DFT results

compound; case; theory; remark; distance from the attacked Ge to the leaving S [Å]; distance from the attacked Ge to the molecule's attacking H [Å]; distance from the molecule's attacking H to the transferred H [Å]; distance from the leaving S to the transferred H [Å]
amorphous GeS2; reaction Ge-S + H2 → Ge-H + H-S of one molecule with one Ge-S bond, at one 2.25 Å bond picked for a low transition state, with the attacked Ge bonded to 4 S, and the leaving S to 2 Ge at an angle of 104° to the bond, with the molecule beside it, before it reacts; r²SCAN+rVV10; "a learned potential made the glass; other bonds change too; the molecule is no longer intact at the start"; 4.04; 6.70; 0.75; 6.36